With M05-2X, we obtain for MgSc2GeO6 (P-3m1) ((0001) plane strained biaxially by -0.8%) a theoretical lowest direct bandgap of 4.180 eV.
With mBEEF, we obtain for NbNi5 (Cmmm) (remark: doubtful: the average over energy may be far from the value at the Fermi level itself, and can even change the other way) a density of states within about 0.2 eV of the Fermi energy of 0.854 states/eV per atom.
With r²SCAN+SOC, we obtain for Nb4B2SnTe (P-6m2) (+1.2% [11-20] uniaxial strain) a theoretical VBM–CBM gap of 0.00 eV.
Calculations on BaNi2Al2 (C2/m) with DFT-HSE06 (remark: doubtful: it includes the strain energy of another functional's geometry) yield a formation energy from the elements of -0.31 eV/atom.